Calculations on gaseous WCl⁺ (cation of: tungsten monochloride) with ωB97M-V//ωB97X-D3(BJ) yield a lowest-energy spin multiplicity of 5. Calculations on an In atom (bonded to 6 O; 3.37 Å from the defect) at interstitial H (charge +1; as a hydroxyl; nearest metals In at 2.7 Å, In at 2.7 Å, In at 2.7 Å, In at 2.8 Å and In at 2.9 Å) in a-In2O3 with HSE06 on r2SCAN geometries (remark: such values missed their lab check, which had only other elements; a learned potential made the glass) yield a ¹¹⁵In NQCC (C_Q) of -292 MHz.